DFT results

Task: estimate the TM result for monoclinic Ba2SbSnP(100) surface in P21/m, monoclinic (film 14.7 angstroms in thickness).
Answer: CBM depth below vacuum 2.56 eV

Q: What does PET-MAD-S 1.6 (machine-learned potential) give for monoclinic Hf4TaNb2C7 in Cm, monoclinic?
A: The polycrystalline transverse sound velocity is 3.840 km/s and the Debye temperature from elastic wave velocities is 554.8 K.